compound  system  theory  result
wurtzite gallium(III) nitride  Sc_Ga-V_Ga complex, charge 0, spin 3/2, about Cs symmetry, nucleus: Ga with 4 N at 1.92 to 1.95 Å, 1.92 Å from the atom with the most spin, mean of 2 alike  DD-PBE0 on HSE06 geometries  ⁶⁹Ga nuclear quadrupole coupling eQV_zz/h 10.1 MHz; ∫(ρ↑ − ρ↓) dV over the atom's Voronoi cell -0.005 electrons
β-gallium(III) oxide  Be_Ga-Li_i complex, charge +1, spin 1/2, on the Ga site with 4 O at a mean 1.84 Å, about Cs symmetry, nucleus: Ga with 5 O at 1.82 to 1.99 Å and 1 Li at 2.36 Å, 2.35 Å from the atom with the most spin  hybrid DFT (HSE06)  ⁶⁹Ga nuclear quadrupole coupling eQV_zz/h 5.82 MHz; EFG asymmetry (Vxx − Vyy)/Vzz 0.28; ∫(ρ↑ − ρ↓) dV over the atom's Voronoi cell -0.001 electrons; atomic s spin population ρs (PAW sphere) -0.005 electrons; p-projected spin magnetization within the atom's PAW sphere -0.005 electrons; d contribution to the site's PAW-sphere spin magnetisation 0.007 electrons